DFT results

Calculations on Zn2AlInP2S2 in R3m (2 + 2 superlattice) with DFT (PBEsol) yield a ΔE_f of -0.6 eV per atom.